First-principles data

Task: estimate the DFT (PBE) result for InB₂AsBi₂ in Cm.
Answer: density of states within about 0.2 eV of the Fermi energy 0.348 states/eV per atom

Q: What does LAK give for LaPt₅ in P6/mmm?
A: The density of states within about 0.2 eV of the Fermi energy is 0.664 states/eV per atom.